Simulation summary

## gaseous SnCpCl3, name: trichloro(cyclopentadienyl)tin
ωB97X-D3(BJ) results
θ_max(Cl–Sn–Cp): 122 degrees